Computed values

Within transition-state theory with Eckart tunneling on CCSD(T)//ωB97X-D3(BJ), GeCl<sub>2</sub>(OCH<sub>3</sub>)<sub>2</sub> + CH<sub>3</sub>OH → GeCl(OCH<sub>3</sub>)<sub>3</sub> + HCl (gas-phase protonolysis) (remark: the same calculation in ωB97M-V missed its lab check on rates; its basis overbinds saddles with such heavy atoms, so the barrier is probably too low) is found to have a log10(k<sub>∞</sub>/cm³ molecule⁻¹ s⁻¹) at 100 °C of -23.0, a log10(k<sub>∞</sub>/cm³ molecule⁻¹ s⁻¹) at 200 °C of -21.2, a log10(k<sub>∞</sub>/cm³ molecule⁻¹ s⁻¹) at 300 °C of -20.1 and a log10(k<sub>∞</sub>/cm³ molecule⁻¹ s⁻¹) at 400 °C of -19.2.
Within r2SCAN+rVV10, EtSH adsorbed on GaAs(110), with one OH on each top Ga and one H on each top As (molecularly adsorbed at 0.74 per nm²) (remark: the surface is metastable, as it has a lower form; at best metastable, as a reacted form is lower in r2SCAN+rVV10) is found to have a distortion energy of the surface on adsorption of 0.03 eV, an adsorbate deformation energy of 0.02 eV, an interaction energy between the deformed adsorbate and the deformed surface of -0.61 eV and a nonlocal correlation contribution to the adsorption energy (dispersion) of -0.21 eV.
Within r2SCAN with semicore states, an In atom (bonded to 6 O at 2.11 to 2.29 Å) in amorphous InGaZnO_x (In/Ga/Zn molar ratio 2/1/1) (sample 8, generated by quenching, no defect introduced) (remark: such values missed their lab check, which had only other elements; a learned potential made the glass) is found to have a ¹¹⁵In NMR quadrupolar coupling parameter C_Q of 269 MHz.
Within ωB97M-V//ωB97X-D3(BJ), the gas-phase oxidative addition Rh(C2H4)2(acac) + PH3 → RhH(C2H4)2(acac)(PH2) (acac: acetylacetonate) is found to have a κ<sub>Eck</sub> at 100 °C for the highest-lying TS of 1.1, a κ<sub>Eck</sub> at 200 °C for the highest-lying TS of 1.1, a κ<sub>Eck</sub> at 300 °C for the highest-lying TS of 1 and a κ<sub>Eck</sub> at 400 °C for the highest-lying TS of 1.
Within LDA, Y,H-codoped monoclinic ZrO<sub>2</sub> (P21/c) with Y on 3.12% of cation sites and H on 1.56% of anion sites (zero stress, one Zr<sub>31</sub>YO<sub>63</sub>H special quasirandom structure (SQS)) is found to have a mean static dielectric constant at fixed strain of 19.1, a smallest principal value of ε<sub>r</sub>^S (static) of 15.8, a second-largest principal static permittivity at constant strain of 20.0 and a largest principal static dielectric constant at fixed strain of 21.7.
The Al-N pair (Al<sub>Zr</sub>–N<sub>O</sub>) in monoclinic zirconia (P2<sub>1</sub>/c, No. 14) (charge +2, at a 3-fold site of O, C1 symmetry, local vibrational mode: the only one) was studied in r2SCAN (remark: its lab check passed, but had no case like this), where its harmonic vibrational frequency equals 985 cm-1, its localised-mode wavenumber in the harmonic approximation for ¹⁵N rather than ¹⁴N on the defect's N site equals 967 cm-1 and its harmonic wavenumber after ¹⁶O → ¹⁸O isotopic substitution of one oxygen atom 1.42 Å from the defect's nitrogen equals 971 cm-1.
polar orthorhombic (Pca21) HfO<sub>2</sub> with Y on 6.25% of the cation sites and W on 3.12% of the cation sites (zero stress, one Hf<sub>29</sub>Y<sub>2</sub>WO<sub>64</sub> special quasirandom structure (SQS)) was studied in HSE06 (remark: not checked against measurements), where its computed E<sub>g</sub> (counting any defect levels) equals 4.10 eV.
Within rev-vdW-DF2, SnSSe (Se-Sn-S from the top) on PtSe<sub>2</sub> in the AbC AbC stacking (stacking notation starts at the bottom, capitals mark anions, common in-plane lattice imposed on the layers) (remark: not checked against measurements) is found to have a dipole potential step (upper vacuum relative to lower vacuum) of 271.0 mV, an interlayer shear mode frequency in the rigid-layer approximation of 22.7 cm-1 and a layer-breathing mode (LBM) frequency for rigid layers of 26.0 cm-1.
Within rev-vdW-DF2, the band of the Zn-C stretch of CH2 bonded to C and Zn (mixed with the Ga-O stretch of O bonded to Ga, In and Zn; one mode per cell) at the reacting site after the step O-H* + ZnEt2 → O-ZnEt* + C2H6 on amorphous InGaZnO4 with 6.9 OH per nm² (1.2 nm² cell) (remark: one small patch, and a learned potential made the glass; the product may have lower forms) is found to have an average bond length for the stretching mode of 1.940 Å.
gaseous HfCl2(NH3) (name: amminedichlorohafnium) was studied in CCSD(T)//ωB97X-D3(BJ) (remark: not checked against measurements), where its EA (adiabatic, anion made up of loosely associated fragments) equals 0.75 eV and its vertical detachment energy (VDE) of the anion as a loosely bound fragment complex equals 1.64 eV.
Within r2SCAN+rVV10, perovskite BaTiO3 with 2 N for O and 1 O vacancy in 8 formula units (lowest arrangement found, stress-free, space group P1, pseudocubic axes a ≤ b ≤ c) (remark: not checked against measurements; the cell is polar, so this may be a frozen ferroelectric's response; includes local shifts around the defects) is found to have a P<sub>ion</sub> (formal charges) of 19.8 μC/cm².
Within LAK ΔSCF on r2SCAN geometries, a Ti atom (bonded to 5 N at 2.07 to 2.16 Å; 2.2 Å from the defect's centre; 4.3 Å into the electrode from the electrode's other outer plane) at an N vacancy (4.3 Å into the electrode from the electrode's outer plane) in a stack of monoclinic ZrO2(010) between TiN(001) electrodes with 5.5 more O per nm² (remark: atoms' shifts narrowly missed their lab check; one small model of the interface) is found to have a Fermi-level-referenced Ti 2p3/2 binding energy (calibrated with one measured line) of 454.69 eV and a Ti 2p CLS vs. the average BE in the defect-free electrode interior of -0.23 eV.
the gas-phase reaction RhBr2 → RhBr + Br was studied in CCSD(T)//PBE0-D3(BJ) (remark: not checked against measurements; spin-orbit coupling is treated only roughly; the program warned about an electronic state), where its bond dissociation enthalpy at 298 K equals 251.4 kJ/mol.
Within ωB97M-V/SMD//B3LYP-D4 with no outer waters and a literature proton hydration energy, the aqueous-phase conversion of [Sn(C<sub>2</sub>HO<sub>4</sub>)(H<sub>2</sub>O)<sub>3</sub>]⁺ to [Sn(C<sub>2</sub>O<sub>4</sub>)(H<sub>2</sub>O)<sub>2</sub>] with release of H<sub>2</sub>O and H⁺ (ligand, in any protonation state: oxalate) (remark: this method missed its lab check; the method's mean absolute error on like measurements is 4.1 log units) is found to have a dissociation constant (pKa, 25 °C) of -7.0 and a standard molar Gibbs energy of reaction at 25 °C of -40.0 kJ/mol.
A Zn atom (bonded to 4 O; 3.15 Å from the defect) at an O vacancy holding one H (charge +1; as H on metal; the missing O was bonded to 3 In and 1 Zn; nearest metals In at 2.0 Å, In at 2.1 Å, Zn at 2.5 Å, In at 2.6 Å and Zn at 3.2 Å) in amorphous In-Ga-Zn oxide (In:Ga:Zn = 2:1:3) was studied in HSE06 on r2SCAN geometries (remark: such values missed their lab check; a learned potential made the glass), where its ⁶⁷Zn quadrupolar coupling constant C_Q equals -13.3 MHz.
Within optB86b-vdW, a bilayer of GaSe-type Ga2SSe (S-Ga-Ga-Se from the bottom) on GaS in AbbA AccA stacking (sites lettered from the bottom, anions in capitals, strained to a common lattice) (remark: not checked against measurements; sensitive to the choice of valence shells) is found to have an E − E(AbbA BaaB) of 66.50 meV per unit cell and a vertical separation between the closest atomic planes of neighboring layers of 3.730 Å.